Q: What does M08-HX give for In$_{2}$MnS$_{2}$Se$_{2}$ (P1, No. 1)?
A: The largest atomic spin magnetic moment is 4.505 Bohr magnetons.

Q: What does HISS give for V$_{2}$ZrS$_{2}$Se$_{4}$ (C2, No. 5)?
A: The largest atomic spin magnetic moment is 1.799 Bohr magnetons.